DFT results

Crystal & System & Theory & Remark & Result \\
\hline
the reaction CH3C* → CH2C* + H* on Al/Ni-terminated NiAl(110) & - & rev-vdW-DF2 & not checked against measurements & reaction energy (each species adsorbed separately) 0.25 eV \\
isomerization of the cyclic adsorbate cyclo[CCHCH(O)CHCHCH]* to ring-opened CHCCHCHCHCHO* on Ru(0001) & - & RPBE//rev-vdW-DF2 & not checked against measurements & reaction energy (each species adsorbed separately) -0.61 eV \\
the reaction CHCHC* → C2H2* + C* on Ni/Si-terminated NiSi(010) (axes b < a < c) & - & rev-vdW-DF2 & not checked against measurements & reaction energy (each species adsorbed separately) 0.48 eV \\
β-ZrF4 (100) surface & ligand transfer F* + AlCl(CH3)2 → CH3* + AlFCl(CH3), which hands CH3 to a top Zr atom (originally bonded to 6 F; already with 2 CH3 in place of as many F), surface area of 1.54 nm² per cell & RPBE//r2SCAN+rVV10 & not checked against measurements; the ligand ends on another atom & reaction energy (from the separated reactants to the separated products) 1.30 eV; desorption energy of the gaseous product -0.32 eV \\
dissociation of adsorbed SiCl2N(CH3)2 into adsorbed SiClN(CH3)2 and an adsorbed Cl atom on Ni-terminated δ-Ni2Si(100) (axes b < a < c) & - & RPBE//rev-vdW-DF2 & not checked against measurements & reaction energy (each species adsorbed separately) -0.08 eV \\
the reaction cyclo[CH2CHCHCHCHCH]* → C6H6* + H* on Si-terminated tetragonal MoSi2(112) & - & rev-vdW-DF2 & not checked against measurements & reaction energy (each species adsorbed separately) -0.20 eV \\
pristine Ir(111) surface & etch step XeF2(g) → F (on 1 Ir) + XeF (on 1 Ir) (XeF2 breaking its Xe-F bond), surface area of 1.02 nm² per cell & RPBE//r2SCAN+rVV10 & not checked against measurements & reaction energy (from the separated reactants to the product) -0.88 eV \\
SiHCl2* dissociation to SiCl2* + H* over Si-terminated TiSi(210) (lattice constants b < c < a) & - & optB88-vdW//rev-vdW-DF2 & not checked against measurements & reaction energy (each species adsorbed separately) 0.19 eV \\
amorphous-phase HfO2 & reaction Hf-O + HF → Hf-F + H-O of one molecule with one Hf-O bond, mean value for 3 representative bonds & PBE0-D3(BJ) on r2SCAN+rVV10 geometries & the same calculation in r2SCAN+rVV10 missed its lab check on reaction energies; a learned potential made the glass; the search is unsure in glasses with a metal; many such bonds gave no path; at some sites the attacked bond doesn't fully break & reaction energy (from the free gas and the empty glass, negative if favourable) -0.11 eV \\
reaction cyclo[CCCCHCHCH]* → CCHCHCHCC* on Si-terminated tetragonal WSi2(112) & - & r2SCAN+rVV10//rev-vdW-DF2 & not checked against measurements & reaction energy (each species adsorbed separately) 0.83 eV \\
reaction CHCHCHCH* + O* → CHCHCHC* + OH* on the Mo(110) surface & - & RPBE//rev-vdW-DF2 & not checked against measurements & reaction energy (each species adsorbed separately) 0.75 eV \\
elementary step HCOOH* + * → HCO* + OH* on W(110) & - & rev-vdW-DF2 & not checked against measurements & reaction energy (each species adsorbed separately) -1.48 eV \\
amorphous MoO3 slab with a surface OH density of 4.1 per nm², modeling the native oxide on molybdenum & reaction aniline → C6H7N(H)* (in which the surface's O-H bond parts, with what it took from the surface in brackets), A = 1.46 nm² per cell & r2SCAN+rVV10 & not checked against measurements; one patch of a glass that a learned potential made & reaction energy (from the separated reactants to the adsorbed products) -1.18 eV \\
decomposition PH2* → PH* + H* over Si-terminated PtSi(011), indexed with b < a < c & - & r2SCAN+rVV10//rev-vdW-DF2 & not checked against measurements & reaction energy (each species adsorbed separately) -0.31 eV \\
reaction CH2CH* + O* → CH2C* + OH* on the Ni(111) surface & - & r2SCAN+rVV10//rev-vdW-DF2 & not checked against measurements & reaction energy (each species adsorbed separately) -0.22 eV \\
a-TiO2 with a surface OH coverage of 4.1 per nm² & reaction O-H* + MoCp2H2 → O-MoH(C5H5)2* + H2 (MoCp2H2 = bis(cyclopentadienyl)dihydridomolybdenum), A = 1.46 nm² per cell & rev-vdW-DF2//r2SCAN+rVV10 & not checked against measurements; one patch of a glass that a learned potential made & reaction energy (from the separated reactants to the adsorbed products) -0.43 eV; reaction energy (from the separated reactants to the separated products) -0.37 eV; desorption energy of the gaseous product 0.06 eV \\